Relaxed structures from a DFT study of Ca on Al's site at the threading mixed (a+c) dislocation in AlN (P63mc)

They can include metastable forms and reference structures, such as a clean host or a free molecule. Learned potentials proposed many of the starting structures, and made any amorphous part.

The defect in the dipole's cell (Al335CaN336, charge -1), relaxed in r2SCAN:
672
Lattice="18.421 -18.8895 1.8583 18.7425 18.8895 -2.6399 0 0 9.9566" pbc="T T T"
N 22.896 11.662 -1.55
N 16.7 11.75 -1.476
N 19.837 12.016 -1.538
Al 27.495 7.234 -1.41
N 15.281 14.522 -1.376
Al 25.976 9.86 -1.27
N 21.58 14.445 -1.286
N 18.422 14.506 -1.251
Al 24.442 7.204 -1.094
Al 13.461 9.95 -1.146
Al 26.072 4.575 -1.046
Al 15.101 7.199 -1.009
Al 22.927 9.849 -1.026
Al 16.591 9.896 -0.963
Ca 19.772 9.892 -0.972
Al 24.462 12.524 -1.029
N 20.374 17.126 -0.985
N 17.278 17.195 -0.977
Al 18.201 7.175 -0.904
Al 21.413 7.166 -0.93
Al 15.135 12.664 -0.944
Al 27.89 2.03 -0.767
Al 16.82 4.479 -0.795
Al 19.957 4.513 -0.776
Al 23.049 4.49 -0.842
Al 21.409 12.634 -0.841
Al 18.296 12.676 -0.812
Al 34.481 0.987 -0.652
Al 31.398 1.253 -0.68
Al 24.851 1.84 -0.67
Al 18.683 1.811 -0.576
Al 21.769 1.811 -0.599
Al 20.058 15.306 -0.593
Al 16.921 15.377 -0.606
Al 29.574 -0.487 -0.518
Al 23.592 -0.883 -0.372
Al 26.664 -0.805 -0.377
N 31.875 4.678 -0.3
Al 18.887 18.024 -0.282
Al 25.459 -3.564 -0.095
Al 9.439 0.452 -0.072
Al 33.415 3.706 -0.093
N 30.378 -4.279 -0.013
N 7.092 4.415 -0.014
Al 28.646 -3.456 0.125
Al 6.548 0.777 0.051
Al 3.487 0.867 0.058
Al 27.19 -6.241 0.198
Al 13.184 -3.686 0.239
N 28.988 4.638 0.333
N 8.832 7.103 0.309
Al 5.428 3.536 0.388
N 10.371 4.271 0.482
N 27.446 7.249 0.471
N 10.398 9.924 0.468
Al 30.353 -6.12 0.554
N 8.726 -4.663 0.632
Al 8.618 3.433 0.602
N 25.913 9.885 0.617
Al 11.775 -6.375 0.713
Al 30.558 3.866 0.735
Al 7.195 6.208 0.705
N 11.959 7.119 0.658
N 7.185 -7.271 0.788
N 26.057 4.555 0.835
N 24.42 7.209 0.797
N 13.502 9.954 0.773
N 32.623 -1.574 0.899
Al 29.022 6.398 0.889
N 15.117 7.191 0.908
N 22.852 9.887 0.883
N 24.417 12.566 0.859
Al 10.274 -9.02 0.978
Al 10.28 -3.877 1.003
N 13.676 4.407 0.966
N 23.05 4.493 1.049
Al 10.362 6.125 1.047
N 18.257 7.205 1.014
N 21.37 7.199 0.98
Al 27.478 9.006 1.044
N 16.651 9.926 0.961
N 15.146 12.683 0.965
Al 32.217 -3.401 1.094
N 27.938 1.953 1.116
N 16.851 4.478 1.111
N 19.975 4.495 1.123
N 18.282 12.645 1.1
N 21.371 12.616 1.068
Al 8.752 -6.412 1.202
N 5.826 -4.567 1.16
N 31.415 1.398 1.217
N 24.876 1.815 1.229
Al 11.931 8.976 1.205
N 34.485 1.053 1.255
N 12.503 1.606 1.332
N 15.606 1.749 1.317
N 18.705 1.79 1.327
N 21.794 1.792 1.301
Al 25.983 6.346 1.305
N 19.771 9.916 1.271
N 20.011 15.338 1.309
N 16.892 15.382 1.296
N 29.55 -0.528 1.354
Al 27.624 3.745 1.392
Al 13.555 6.258 1.418
Al 24.409 8.986 1.361
Al 13.516 11.789 1.363
N 7.794 -1.966 1.497
N 20.53 -0.915 1.54
N 23.611 -0.905 1.527
N 26.671 -0.84 1.516
Al 12.164 3.435 1.545
Al 22.93 6.302 1.533
Al 15.068 9.024 1.456
Al 22.901 11.654 1.52
N 4.726 -1.815 1.598
N 11.319 -1.335 1.633
N 14.354 -1.004 1.639
N 17.443 -0.927 1.574
Al 34.245 -0.778 1.6
Al 24.619 3.628 1.642
Al 16.709 6.308 1.589
Al 19.836 6.313 1.614
Al 18.21 9.012 1.63
Al 21.332 8.991 1.598
Al 16.694 11.73 1.575
N 18.844 18.062 1.616
N 22.321 -14.387 1.712
N 19.205 -14.337 1.727
Al 7.385 -3.75 1.725
N 22.35 -3.621 1.745
Al 31.311 -0.505 1.748
Al 15.321 3.573 1.72
Al 19.823 11.705 1.692
Al 15.256 14.462 1.687
N 19.25 -3.619 1.763
N 25.482 -3.593 1.812
N 9.414 0.486 1.791
Al 18.454 3.609 1.775
Al 21.549 3.608 1.75
N 33.388 3.792 1.777
Al 18.432 14.411 1.807
Al 21.537 14.369 1.785
Al 18.83 -17.979 1.94
N 16.153 -14.268 1.885
N 20.933 -11.685 1.877
N 24.079 -11.734 1.936
N 22.551 -9.018 1.943
N 20.944 -6.318 1.886
N 24.068 -6.32 1.927
N 16.181 -3.639 1.871
N 6.558 0.823 1.942
Al 23.377 0.915 1.943
Al 26.477 0.995 1.883
Al 29.571 1.381 1.913
N 17.838 -11.644 1.976
N 19.435 -8.991 1.966
N 17.849 -6.31 1.969
Al 4.404 -3.623 1.977
N 28.664 -3.469 2.023
Al 14.129 0.826 2.014
N 3.506 0.905 1.956
Al 17.201 0.892 1.995
Al 20.286 0.902 1.979
Al 33.029 2.013 2.029
N 16.349 -8.98 2.137
N 25.692 -9.023 2.066
N 27.216 -6.256 2.108
N 13.159 -3.762 2.106
Al 17.271 17.13 2.097
Al 20.352 17.077 2.091
Al 20.729 -15.298 2.213
N 14.786 -6.343 2.191
Al 19.023 -1.806 2.216
Al 22.108 -1.802 2.193
Al 25.2 -1.762 2.207
Al 28.294 -1.627 2.208
Al 11.174 0.52 2.178
Al 17.662 -15.258 2.293
N 14.773 -11.607 2.251
Al 15.951 -1.829 2.289
Al 9.483 -1.485 2.333
Al 6.341 -1.013 2.276
Al 3.232 -0.919 2.328
N 5.449 3.575 2.295
Al 22.475 -12.617 2.428
Al 20.821 -4.507 2.387
Al 23.941 -4.496 2.412
Al 12.899 -1.973 2.399
Al 19.375 -12.581 2.454
Al 20.987 -9.902 2.519
N 13.276 -8.974 2.454
Al 19.411 -7.199 2.533
Al 22.512 -7.21 2.504
N 30.4 -6.126 2.477
Al 17.747 -4.508 2.461
N 8.63 3.437 2.492
N 30.422 3.711 2.506
Al 16.321 -12.536 2.644
Al 17.906 -9.879 2.625
Al 24.106 -9.929 2.563
Al 25.651 -7.192 2.611
N 11.724 -6.345 2.592
Al 27.119 -4.408 2.561
Al 8.19 1.594 2.649
N 7.221 6.226 2.614
N 11.733 -11.599 2.671
Al 16.351 -7.204 2.7
Al 14.724 -4.554 2.66
Al 5.106 1.744 2.654
Al 2.02 1.805 2.656
Al 27.244 -9.944 2.759
N 10.152 -3.662 2.774
Al 31.962 4.613 2.814
N 28.965 6.361 2.77
Al 14.846 -9.856 2.885
N 10.217 -8.996 2.86
Al 28.799 -7.114 2.872
N 27.437 8.979 2.926
Al 13.3 -12.485 3.042
Al 13.303 -7.21 3.016
N 32.161 -3.423 2.972
Al 7.097 4.376 3.049
N 10.413 6.125 2.97
N 8.697 -6.36 3.082
Al 11.708 -4.558 3.108
Al 30.428 -4.294 3.077
N 11.96 8.961 3.12
N 25.936 6.31 3.193
N 24.386 8.965 3.25
Al 11.795 -9.856 3.27
N 27.528 3.67 3.257
N 13.577 6.239 3.33
N 13.536 11.797 3.28
N 12.139 3.445 3.436
Al 29.094 4.618 3.449
N 22.901 6.266 3.426
Al 8.806 7.09 3.369
N 15.074 9.017 3.365
N 22.897 11.662 3.411
Al 10.267 -7.249 3.453
N 34.213 -0.749 3.49
N 24.559 3.583 3.532
N 16.696 6.283 3.493
N 19.813 6.281 3.513
N 18.184 8.992 3.536
N 21.34 8.964 3.498
Al 10.376 9.915 3.529
N 16.695 11.752 3.484
N 7.286 -3.663 3.592
N 31.293 -0.52 3.617
N 15.294 3.548 3.625
N 21.504 3.571 3.649
Al 10.421 4.298 3.569
Al 27.49 7.234 3.57
N 19.827 11.734 3.594
N 15.288 14.515 3.602
N 18.417 3.578 3.678
Al 11.947 7.127 3.719
Al 25.944 9.855 3.703
N 18.454 14.446 3.709
N 21.553 14.399 3.678
N 18.843 -17.933 3.841
Al 8.837 -4.626 3.751
N 23.33 0.873 3.844
N 26.432 0.948 3.785
N 29.531 1.325 3.802
Al 13.49 9.946 3.829
Al 7.22 -7.256 3.886
N 4.331 -3.586 3.868
N 14.101 0.791 3.908
N 17.164 0.856 3.893
N 20.243 0.865 3.88
N 33.019 2.058 3.908
Al 26.069 4.579 3.933
Al 24.433 7.208 3.893
Al 32.628 -1.649 3.967
Al 13.655 4.451 4.027
Al 15.11 7.204 3.978
Al 16.631 9.929 4.032
Al 22.891 9.877 3.973
Al 24.458 12.521 3.951
Al 15.136 12.662 4.036
N 20.377 17.109 3.994
N 17.289 17.17 3.999
N 20.745 -15.265 4.115
N 18.982 -1.841 4.115
N 22.071 -1.837 4.094
N 25.168 -1.803 4.108
N 28.257 -1.686 4.104
N 11.155 0.55 4.053
Al 23.039 4.513 4.131
Al 18.253 7.191 4.086
Al 21.37 7.179 4.057
Al 19.781 9.897 4.068
Al 21.416 12.586 4.142
N 17.666 -15.219 4.188
N 15.91 -1.868 4.185
N 9.427 -1.38 4.234
N 6.284 -0.96 4.179
N 3.18 -0.872 4.229
Al 27.889 2.032 4.211
Al 16.831 4.507 4.178
Al 19.958 4.516 4.206
Al 18.282 12.622 4.17
N 22.486 -12.593 4.33
Al 5.83 -4.597 4.258
N 20.792 -4.53 4.287
N 23.925 -4.519 4.319
N 12.881 -2.027 4.278
Al 34.48 0.989 4.328
Al 31.397 1.253 4.3
Al 24.848 1.847 4.307
N 19.375 -12.558 4.35
N 20.981 -9.893 4.418
N 19.387 -7.208 4.429
N 22.503 -7.217 4.408
N 17.705 -4.536 4.355
Al 12.505 1.673 4.402
Al 15.592 1.785 4.391
Al 18.683 1.815 4.402
Al 21.77 1.817 4.379
Al 16.945 15.345 4.365
Al 20.059 15.288 4.391
N 16.306 -12.508 4.53
N 17.885 -9.87 4.516
N 24.116 -9.923 4.471
N 25.659 -7.205 4.524
N 14.664 -4.589 4.543
N 27.116 -4.443 4.478
Al 29.573 -0.486 4.461
N 8.14 1.657 4.54
Al 17.36 -17.03 4.569
N 16.309 -7.216 4.588
Al 7.738 -2.044 4.595
Al 20.51 -0.892 4.617
Al 23.592 -0.88 4.606
Al 26.663 -0.803 4.601
N 1.977 1.848 4.555
N 5.065 1.791 4.553
N 27.269 -9.954 4.675
Al 4.689 -1.863 4.676
Al 11.289 -1.215 4.729
Al 14.341 -0.958 4.715
Al 17.427 -0.898 4.652
N 31.876 4.68 4.679
Al 18.891 18.014 4.695
Al 19.243 -14.37 4.81
Al 22.342 -14.416 4.786
N 14.809 -9.86 4.771
N 28.828 -7.134 4.79
Al 19.238 -3.598 4.842
Al 22.332 -3.6 4.819
N 13.258 -12.497 4.92
N 13.248 -7.237 4.9
Al 25.46 -3.563 4.883
Al 9.439 0.452 4.906
Al 33.415 3.707 4.885
Al 16.212 -14.306 4.978
Al 20.949 -11.698 4.955
Al 24.075 -11.747 5.005
Al 19.446 -8.989 5.047
Al 22.547 -9.015 5.017
Al 20.938 -6.304 4.963
Al 24.052 -6.304 5
N 11.627 -4.637 4.976
N 30.379 -4.282 4.966
Al 16.18 -3.61 4.956
Al 6.548 0.778 5.03
Al 3.487 0.868 5.036
N 7.092 4.416 4.965
Al 17.874 -11.657 5.063
Al 25.675 -9.024 5.133
Al 17.855 -6.296 5.053
Al 28.648 -3.457 5.104
N 11.751 -9.878 5.151
Al 16.376 -8.977 5.226
Al 27.192 -6.241 5.176
Al 13.183 -3.685 5.218
Al 14.828 -11.628 5.345
N 10.212 -7.28 5.333
Al 14.806 -6.322 5.286
N 28.988 4.638 5.31
N 8.832 7.103 5.287
Al 5.428 3.537 5.366
N 27.447 7.246 5.45
N 10.396 9.923 5.444
Al 13.318 -8.986 5.548
Al 30.356 -6.124 5.534
N 10.37 4.27 5.46
N 8.721 -4.667 5.612
Al 8.618 3.433 5.58
N 11.959 7.116 5.636
N 25.917 9.881 5.586
Al 11.773 -6.376 5.691
Al 30.558 3.868 5.711
Al 7.195 6.208 5.683
N 13.5 9.951 5.743
Al 11.79 -11.625 5.77
N 7.178 -7.274 5.767
N 26.058 4.553 5.813
N 24.419 7.205 5.781
N 22.886 9.9 5.848
N 24.423 12.564 5.839
N 32.626 -1.578 5.874
N 13.676 4.404 5.944
Al 29.023 6.397 5.868
N 15.121 7.189 5.893
N 21.368 7.154 5.931
N 16.62 9.943 5.92
N 15.141 12.683 5.946
Al 10.263 -9.022 5.958
Al 10.276 -3.882 5.981
N 23.052 4.489 6.021
Al 10.361 6.124 6.025
N 18.264 7.162 5.969
Al 27.483 9.005 6.018
N 19.773 9.904 6.026
N 21.404 12.621 6.017
N 5.82 -4.572 6.139
Al 32.227 -3.402 6.074
N 27.939 1.952 6.094
N 16.849 4.473 6.083
N 19.975 4.487 6.107
N 18.25 12.65 6.052
Al 8.746 -6.417 6.181
N 34.49 1.042 6.233
N 31.418 1.393 6.196
N 24.876 1.813 6.205
Al 11.928 8.976 6.18
N 29.552 -0.529 6.332
N 12.503 1.605 6.31
N 15.606 1.747 6.294
N 18.704 1.787 6.304
N 21.795 1.79 6.279
Al 25.984 6.343 6.286
Al 13.514 11.787 6.341
N 20.011 15.326 6.293
N 16.897 15.376 6.267
Al 27.625 3.743 6.371
Al 13.554 6.255 6.399
Al 15.058 9.026 6.443
Al 24.424 8.985 6.35
N 17.319 -16.989 6.466
N 7.792 -1.969 6.474
N 20.529 -0.916 6.518
N 23.612 -0.906 6.505
N 26.672 -0.84 6.494
Al 12.163 3.434 6.524
Al 22.93 6.292 6.521
Al 18.164 8.98 6.523
Al 21.376 8.957 6.492
Al 22.911 11.654 6.512
N 4.721 -1.828 6.576
N 11.32 -1.334 6.612
N 14.355 -1.005 6.616
N 17.443 -0.928 6.553
Al 34.253 -0.793 6.575
Al 24.619 3.625 6.619
Al 16.711 6.298 6.58
Al 19.839 6.304 6.609
Al 16.687 11.731 6.568
Al 19.827 11.75 6.59
N 18.845 18.057 6.592
N 22.321 -14.386 6.69
N 19.205 -14.336 6.705
Al 7.379 -3.751 6.704
N 19.25 -3.619 6.741
N 22.35 -3.622 6.723
Al 31.313 -0.508 6.725
Al 15.32 3.57 6.698
Al 21.552 3.605 6.729
Al 15.258 14.463 6.663
N 16.181 -3.64 6.849
N 25.482 -3.593 6.791
N 9.413 0.485 6.769
Al 18.45 3.605 6.753
N 33.391 3.787 6.755
Al 18.431 14.401 6.804
Al 21.54 14.363 6.776
Al 18.83 -17.976 6.918
N 16.153 -14.266 6.863
N 20.933 -11.685 6.855
N 24.079 -11.734 6.914
N 19.435 -8.991 6.944
N 22.551 -9.018 6.921
N 17.849 -6.31 6.947
N 20.944 -6.318 6.864
N 24.068 -6.32 6.905
Al 4.387 -3.641 6.949
N 6.556 0.819 6.92
N 3.506 0.9 6.935
Al 23.378 0.914 6.922
Al 26.478 0.994 6.861
Al 29.574 1.381 6.891
N 17.839 -11.643 6.954
N 25.692 -9.023 7.044
N 28.665 -3.469 7.001
Al 14.129 0.825 6.992
Al 17.2 0.891 6.973
Al 20.286 0.901 6.957
Al 33.033 2.007 7.005
N 16.35 -8.979 7.115
N 27.216 -6.256 7.086
N 13.159 -3.762 7.084
Al 17.272 17.126 7.075
Al 20.352 17.074 7.07
Al 20.729 -15.297 7.191
N 14.774 -11.607 7.229
N 14.786 -6.343 7.169
Al 19.023 -1.806 7.194
Al 22.108 -1.802 7.171
Al 25.201 -1.763 7.185
Al 28.295 -1.627 7.186
Al 11.173 0.52 7.157
Al 17.662 -15.257 7.272
Al 15.951 -1.829 7.267
Al 9.483 -1.488 7.311
Al 6.338 -1.019 7.253
Al 3.232 -0.925 7.306
N 5.449 3.573 7.273
Al 19.376 -12.581 7.432
Al 22.474 -12.617 7.406
N 13.277 -8.974 7.431
Al 17.747 -4.508 7.44
Al 20.821 -4.508 7.365
Al 23.941 -4.496 7.39
Al 12.899 -1.973 7.377
Al 20.987 -9.902 7.497
Al 24.106 -9.928 7.541
Al 19.411 -7.199 7.511
Al 22.512 -7.21 7.483
N 30.398 -6.127 7.455
Al 27.119 -4.408 7.539
N 8.629 3.436 7.47
N 30.423 3.707 7.482
Al 16.322 -12.535 7.623
N 11.733 -11.599 7.649
Al 17.906 -9.879 7.603
Al 25.65 -7.192 7.589
N 11.725 -6.345 7.57
Al 14.724 -4.554 7.638
Al 8.189 1.592 7.627
Al 5.105 1.741 7.632
Al 2.021 1.802 7.633
N 7.22 6.226 7.592
Al 27.243 -9.944 7.736
Al 16.351 -7.203 7.678
N 28.97 6.358 7.748
N 10.22 -8.997 7.837
Al 28.798 -7.115 7.85
N 10.153 -3.662 7.751
Al 31.964 4.609 7.791
Al 14.847 -9.856 7.863
N 32.161 -3.422 7.95
N 10.41 6.123 7.947
N 27.456 8.979 7.9
Al 13.301 -12.484 8.021
Al 13.304 -7.21 7.994
Al 7.096 4.375 8.027
N 8.699 -6.362 8.06
Al 11.709 -4.557 8.086
Al 30.428 -4.294 8.053
N 11.942 8.961 8.095
Al 11.798 -9.856 8.247
N 27.532 3.667 8.236
N 25.947 6.303 8.17
N 24.45 8.963 8.232
N 13.566 6.232 8.308
Al 8.804 7.09 8.347
N 17.938 8.846 8.35
N 21.567 8.828 8.312
N 15.01 9.016 8.348
N 13.529 11.8 8.258
Al 10.269 -7.25 8.431
N 12.136 3.441 8.415
Al 29.097 4.616 8.427
N 22.929 6.219 8.413
N 34.215 -0.754 8.465
N 24.567 3.569 8.511
Al 10.419 4.297 8.547
N 16.665 6.225 8.481
N 19.812 6.286 8.513
Al 10.366 9.916 8.507
N 7.287 -3.664 8.57
N 31.294 -0.521 8.596
N 15.284 3.528 8.605
N 21.505 3.562 8.629
Al 8.838 -4.626 8.728
N 18.415 3.569 8.657
Al 11.941 7.127 8.695
N 18.845 -17.941 8.819
N 4.327 -3.59 8.839
N 23.33 0.87 8.824
N 26.434 0.944 8.764
N 29.532 1.324 8.78
Al 7.224 -7.26 8.862
Al 32.629 -1.649 8.946
N 14.097 0.782 8.887
N 17.163 0.852 8.873
N 20.242 0.861 8.858
N 33.02 2.056 8.885
N 11.154 0.549 9.032
Al 13.653 4.447 9.004
N 20.745 -15.267 9.093
N 18.982 -1.843 9.094
N 22.07 -1.839 9.072
N 25.169 -1.804 9.087
N 28.257 -1.687 9.082
N 17.667 -15.223 9.167
Al 5.83 -4.596 9.234
N 15.909 -1.87 9.163
N 9.426 -1.381 9.212
N 6.283 -0.962 9.155
N 3.18 -0.875 9.206
N 19.375 -12.559 9.328
N 22.486 -12.594 9.309
N 17.705 -4.537 9.333
N 20.792 -4.531 9.265
N 23.925 -4.519 9.298
N 12.88 -2.029 9.256
N 20.981 -9.894 9.396
N 24.114 -9.923 9.449
N 19.387 -7.208 9.407
N 22.502 -7.218 9.386
Al 12.504 1.671 9.38
Al 15.587 1.775 9.371
Al 17.362 -17.036 9.546
N 16.307 -12.511 9.509
N 17.886 -9.871 9.495
N 25.658 -7.205 9.502
N 14.664 -4.59 9.522
N 27.115 -4.442 9.456
N 8.139 1.656 9.518
N 1.977 1.846 9.533
N 5.065 1.79 9.531
N 16.31 -7.216 9.566
Al 7.738 -2.045 9.572
Al 17.427 -0.901 9.631
Al 20.509 -0.895 9.596
N 27.263 -9.954 9.652
N 14.812 -9.861 9.749
Al 4.689 -1.866 9.653
Al 11.289 -1.215 9.706
Al 14.34 -0.962 9.694
Al 19.244 -14.372 9.788
Al 22.342 -14.417 9.764
N 28.825 -7.133 9.768
Al 19.238 -3.599 9.82
Al 22.331 -3.601 9.797
N 13.26 -12.5 9.898
Al 20.949 -11.699 9.934
N 13.25 -7.237 9.878
Al 20.938 -6.304 9.942
Al 16.18 -3.612 9.935
Al 16.213 -14.309 9.956
Al 17.874 -11.658 10.041
Al 24.075 -11.747 9.983
Al 19.446 -8.989 10.026
Al 22.546 -9.015 9.996
Al 17.855 -6.297 10.031
Al 24.052 -6.304 9.978
N 11.628 -4.636 9.954
N 11.758 -9.879 10.128
Al 25.672 -9.023 10.112
Al 16.378 -8.978 10.204
Al 14.83 -11.629 10.323
N 10.217 -7.279 10.31
Al 14.807 -6.322 10.264
Al 13.322 -8.986 10.526
Al 11.793 -11.626 10.748
N 17.32 -16.991 11.444
